r2SCAN+rVV10 gives Fm-3m SrCl2(111) on P42/ncm AuI(001) a W_sep of 0.178 J m⁻², a shortest nearest-neighbour distance across the interface of 3.66 Å and a potential step due to the interface dipole of 0.233 eV.
r2SCAN+rVV10 predicts that the orthorhombic MgSiN₂ (010)/orthorhombic LaGaO₃ (110) interface has a W_sep of 2.05 J m⁻², a shortest nearest-neighbour distance across the interface of 1.69 Å and a potential step due to the interface dipole of 1.23 eV.
r2SCAN+rVV10 predicts that the trigonal MgBr₂ (0001)/tetragonal K₂HgO₂ (001) interface has a W_sep of 0.181 J m⁻², a shortest nearest-neighbour distance across the interface of 3.36 Å and a potential step due to the interface dipole of 0.172 eV.
r2SCAN+rVV10 gives the trigonal Ge₂Sb₂Te₅ (0001)/zinc-blende AlSb (111)B interface a W_sep of 0.469 J m⁻², a shortest nearest-neighbour distance across the interface of 2.68 Å and a potential step due to the interface dipole of -0.273 eV.
r2SCAN+rVV10 gives the apatite Ca₅P₃O₁₂F (11-20)/monoclinic Zn₃Mo₂O₉ (001) interface a W_sep of 0.805 J m⁻², a shortest nearest-neighbour distance across the interface of 1.90 Å and a potential step due to the interface dipole of -0.789 eV.
r2SCAN+rVV10 predicts that the fcc Th (110)/orthorhombic MgSiN₂ (010) interface (remark: this method failed a lab check: work of separation) has a W_sep of 2.11 J m⁻².
r2SCAN+rVV10 predicts that the cubic CaS (100)/trigonal SrMg₂Bi₂ (0001) interface has a W_sep of 0.802 J m⁻², a shortest nearest-neighbour distance across the interface of 2.55 Å and a potential step due to the interface dipole of -1.01 eV.
r2SCAN+rVV10 gives the antifluorite Na₂O (110)/cubic CsBr (110) interface, lattice match 2 a W_sep of 0.307 J m⁻², a shortest nearest-neighbour distance across the interface of 2.96 Å and a potential step due to the interface dipole of 0.228 eV.